[RS-DDH] MgSiO3 in Ibam: calculated VBM–CBM gap = 8.51 eV [expt.: MgSiO3 (enstatite, Pbca): band gap = 8.8 eV (300 K, normal-incidence specular reflectance)]
[HSE12s] AgLi4Cl5 in R3m, uniaxial [1-100] strain of +2%: calculated VBM–CBM gap = 4.40 eV